Simulation summary

r²SCAN+rVV10 predicts that the band of the Si-O stretch of OH bonded to Si (mixed with the motion of the slab's own bonds; 3 modes per cell) at the reacting site before the step Hf-O-H* + ZnEt2 → Hf-O-ZnEt* + C2H6 (earlier: HfCl4 binds at O-H and loses Cl as HCl, then H2O replaces the grafted group's Cl with OH, releasing HCl (three times)) on α-cristobalite SiO$_{2}$(101) surface with 4.9 single silanol groups per nm² (in-plane cell area of 1.6 nm²) (remark: such values missed their lab check in r2SCAN+rVV10) has a harmonic vibrational frequency (intensity-weighted average) of 952 cm-1 and a harmonic frequency ω of the deuterated analog (D for H) of 947 cm-1.
DFT (r2SCAN) gives the $\mathrm{Al_{In}}$–$\mathrm{Mo_{In}}$ pair in bixbyite In$_{2}$O$_{3}$ (Ia$\bar{3}$, #206) (most stable geometry for each charge state) (remark: the supercell may bias an open shell's anisotropy; not checked against measurements) a lowest principal elastic dipole moment at charge +2 and E$_{F}$ = E$_{v}$ (positive sign: defect expands the lattice) of -15.9 eV, a middle eigenvalue of the elastic dipole tensor, charge state +2, E$_{F}$ at the valence band maximum (positive for lattice expansion) of -11.6 eV and a highest principal component of the elastic dipole tensor, P$_{max}$ (charge state +2, Fermi level at the valence band maximum, positive for expansion of the host) of -9.7 eV.
r²SCAN+rVV10 predicts that the reaction N2H4(g) → NH2* + NH2* (dissociative adsorption; NH2 goes to the Ga atom and NH2 to the N atom) at two bonded surface atoms (bare Ga and bare N) on clean (10$\bar{1}$0) face of GaN (A = 1.32 nm² per surface cell) (remark: this method missed its lab check on barriers; its electronic state is in doubt) has an activation energy with respect to the adsorbed reactant of 3.01 eV, an energy of the transition state above the separated reactants of 0.83 eV and an activation energy of the reverse reaction of 2.86 eV.
hybrid DFT (HSE06) predicts that the $\mathrm{Mg_{Ga}}$–$\mathrm{V_{P}}$ pair in zinc-blende GaP (charge +1, spin 1/2, about C3v symmetry, nucleus: Mg with 3 P at 2.46 Å, part of the defect, 3.95 Å from the atom with the most spin) (remark: this charge is never the stable one; the isotropic part lacks core polarization) has a ²⁵Mg Fermi contact term a$_{iso}$ of -5.07 MHz and an anisotropic ²⁵Mg hyperfine coupling constant b (A∥ = a + 2b) of -1.39 MHz.
transition-state theory on r²SCAN+rVV10 gives the reaction Ti-O + NH3 → Ti-NH2 + H-O of one molecule with one Ti-O bond in SrTiO$_{3}$ in the amorphous state (at one 1.92 Å bond picked as typical, with the attacked Ti bonded to 5 O, and the leaving O to 3 Ti and 2 Sr at angles of 84°, 92°, 102° and 114° to the bond) (remark: not checked against measurements; a learned potential made the glass; other bonds change too; the search is unsure in glasses with a metal; includes the molecule's move from another atom, where it may react more easily; the attacked bond doesn't fully break; no tunnelling or back reaction) a log10 of the rate constant in s⁻¹ from the pre-reaction complex at 400 °C of 5.6 and a log10 of the rate constant in s⁻¹ from the pre-reaction complex at 900 °C of 9.1.
PBE0-D3(BJ)//ωB97X-D3(BJ) gives the gas-phase ligand exchange Ti(N(CH3)2)3Cp + AlH3 → TiH(N(CH3)2)3 + AlH2Cp (remark: not checked against measurements) a ΔH of reaction at 298 K of 55.2 kJ/mol.
HISS predicts that Ge on Si's site near the interface of SiO2 on Si0.75Ge0.25(001) strained to Si (1.6 Å into the amorphous SiO2 from interface 2, at a site bonded to 4 O, Fermi level at the VBM of Si0.75Ge0.25, against Ge and Si) (remark: one site in one model; not checked against measurements) has a defect formation energy in charge state 0 of 3.90 eV.
rev-vdW-DF2 with HSE06 band edges predicts that Cr on Ga's site in luzonite Ga3AlAs4 (P-43m) (an ordered alloy, with the pure elements as reservoirs) (remark: not checked against measurements) has an E$_{form}$ (E$_{F}$ at midgap) of 1.83 eV and a stable charge state q at midgap E$_{F}$ of 0.00 e.
LAK with a full core hole on r²SCAN geometries predicts that an O atom (neighbours Zn at 1.96 Å (which has 4 O), Zn at 2.02 Å (4 O), Zn at 2.09 Å (4 O), In at 2.20 Å (6 O)) in non-crystalline InGaZnO$_{4}$ formed by cooling at 3 kelvin per picosecond (melt-quench model no. 7, without defects, 1 eV smearing, energy calibration from the experimental ZnO peak position) (remark: not checked against measurements; a learned potential made the glass) has a peak absorption cross section at the oxygen K edge (1st peak out of 2) of 1.43 Mb and a cross section at the 2nd of 2 maxima in the O K-edge NEXAFS of 0.77 Mb.
PBE0-D3(BJ) on r²SCAN+rVV10 geometries predicts that the reaction Si-O + HCl → Si-Cl + H-O of one molecule with one Si-O bond in amorphous Si$_{40}$O$_{70}$ cell representing SiOₓ at x = 1.75 (one typical 1.62 Å bond, attacked Si coordination: 3 O + 1 Si, leaving O coordination: 2 Si, angle at leaving O: 156°) (remark: not checked against measurements; the glass is a bond-switching model) has an energy of the molecular precursor state relative to the gas-phase molecule plus the empty glass of 0.90 eV.
r²SCAN molecular dynamics predicts that the recoil ejection of H from the surface of (100) germanium substrate, originally bare with buckled dimers in a p(2×2) pattern, that has taken up 4.7 × 10¹⁴ HCl/cm² (single recoil event of 3.377 eV, H knocked outward at 0° to the surface normal, starting 0.50 Å below the highest atom, 1 H-Ge bond to the substrate, 1.28 nm² supercell at 0 K) has a maximum restoring force on the H atom of 2.99 eV/Å, an upward displacement of the H atom at maximum force of 0.53 Å, an angle between the flight direction and the surface normal as the H comes clear of 21 °, a lateral KE of the ejected H as it comes clear of 0.02 eV, a kinetic energy in the slab upon escape of the hydrogen atom of 0.04 eV and a displacement of the most displaced slab atom as the hydrogen atom clears the surface of 0.14 Å.
HSE06 ΔSCF on r²SCAN geometries gives the point defect $\mathrm{Ru_{In}}$ in cubic InP (F$\bar{4}$3m, #216) (charge +1, atom: In with 4 P at 2.55 to 2.63 Å, 4.1 Å from the defect) (remark: such values missed their lab check, which had only other elements; one k-point can split like atoms by about 0.3 eV) an In 3d core-electron binding energy shift (ΔCEBE) relative to the pristine lattice of 0.20 eV.